## tetragonal CoFe3Ni2 (space group P4/mmm)
MACE-MPA-0 (machine-learned potential) results
lowest optical phonon at the zone centre (negative if imaginary): 91.81 cm⁻¹

## tetragonal AcBrS (space group P4/nmm), under uniaxial strain of +1.2% in the [001] direction
DFT (PBEsol) results
lowest optical phonon at the zone centre (negative if imaginary): 61.60 cm⁻¹
mean electronic relative permittivity: 5.002
long-wavelength refractive index (mean over directions): 2.236
birefringence (extraordinary less ordinary index): -0.093

## Mg2Zr2Al (space group I4/mmm)
PET-OMat-S (machine-learned potential) results
lowest optical phonon at the zone centre (negative if imaginary): 102.4 cm⁻¹

## rhombohedral CaGeO3 (space group R-3)
r2SCAN meta-GGA results
lowest optical phonon at the zone centre (negative if imaginary): 191.5 cm⁻¹
mean electronic relative permittivity: 3.545
long-wavelength refractive index (mean over directions): 1.883
birefringence (extraordinary less ordinary index): -0.065

## tetragonal Co2Ga3Ru (space group P4/mmm)
PET-OMat-S (machine-learned potential) results
lowest optical phonon at the zone centre (negative if imaginary): 98.58 cm⁻¹

## hexagonal In3MgPd2 (space group P6/mmm)
DFT (PBEsol) results
remark: doubtful: two programs disagree under PBEsol
lowest optical phonon at the zone centre (negative if imaginary): -58.20 cm⁻¹

## orthorhombic MoN2Ti2V (space group Imm2), under uniaxial strain of -2% in the [001] direction
MACE-MPA-0 (machine-learned potential) results
lowest optical phonon at the zone centre (negative if imaginary): 145.6 cm⁻¹

## monoclinic O4Ru (space group C2/c), under 1.5 GPa pressure
MACE-MPA-0+D3(BJ) (machine-learned potential) results
lowest optical phonon at the zone centre (negative if imaginary): 42.83 cm⁻¹